First-principles data

anisotropic Eliashberg theory in r²SCAN gives Sc2RuZn3 [P63/mmc] (spin-orbit: if heavy) an anisotropic Eliashberg Tc with the r2SCAN functional (incl. SOC correction, if any) of 3.3 K.
anisotropic Eliashberg theory in r²SCAN predicts that Nb6Mo5Ru [Immm] has an anisotropic Eliashberg Tc with the r2SCAN functional (incl. SOC correction, if any) of 0.0 K.
anisotropic Eliashberg theory in r²SCAN predicts that Sc2Zn15Al2 [R-3m] has an anisotropic Eliashberg Tc with the r2SCAN functional (incl. SOC correction, if any) of 0.0 K.
anisotropic Eliashberg theory in r²SCAN gives Sc3GeS2 [C2/m] (spin-orbit: if heavy) an anisotropic Eliashberg Tc with the r2SCAN functional (incl. SOC correction, if any) of 0.0 K.
anisotropic Eliashberg theory in r²SCAN predicts that Tb2Mg3Ni2 [Cmmm] has an anisotropic Eliashberg Tc with the r2SCAN functional (incl. SOC correction, if any) of 0.4 K.
anisotropic Eliashberg theory in r²SCAN predicts that Sr4Ga3Ge [Pmm2] has an anisotropic Eliashberg Tc with the r2SCAN functional (incl. SOC correction, if any) of 1.2 K.
anisotropic Eliashberg theory in r²SCAN predicts that Zr2TiC3 [P-3m1] has an anisotropic Eliashberg Tc with the r2SCAN functional (incl. SOC correction, if any) of 0.0 K.
anisotropic Eliashberg theory in r²SCAN gives Ti2BC [Cmcm] an anisotropic Eliashberg Tc with the r2SCAN functional (incl. SOC correction, if any) of 0.3 K.